Crystal, Symmetry, System, Theory, Remark, Result
Co4NiCu, "P-6, hexagonal", "neutral antisite Co on the Ni sublattice (Co_Ni), 36-atom host supercell, chemical potentials taken from the elemental phases", r²SCAN+rVV10, -, defect formation enthalpy ΔHf -0.05 eV
Ge7Si2C3, "Cm, monoclinic", "neutral missing C atom (V_C) (site 3 of 3), 36-atom host supercell, chemical potentials taken from the elemental phases", HSE06 hybrid DFT, doubtful: it includes the strain energy of another functional's geometry, defect formation enthalpy ΔHf -0.36 eV
HfNb2Ga2, "P4/mbm, tetragonal", -, GGA-PBEsol, without LO-TO splitting, highest Γ-point phonon frequency 302 cm⁻¹
InAl2P3, "Cc, monoclinic", -, DFT-LDA, -, electron band mass 0.33 m_e
BaSrLa2F10, "I4/mmm, tetragonal", -, HSE06 hybrid DFT, -, calculated bandgap 7.91 eV
NbSiSe, "P4/nmm, tetragonal", "neutral missing Nb atom (V_Nb), supercell size: 48 atoms", rMGGAC, -, average DOS within approximately ±0.4 eV of the Fermi level 0.331 states/eV per atom
CuAl2PSe2, F222, -, vdW-DF-C09, -, hole conductivity effective mass (directional harmonic mean) 0.452 m_e
LaPdNi3B, "P6/mmm, hexagonal", "neutral missing La atom (V_La) (6-fold site), 36-atom host supercell, chemical potentials taken from the elemental phases", r²SCAN+rVV10+SOC, doubtful: it includes the strain energy of another functional's geometry, defect formation enthalpy ΔHf 3.70 eV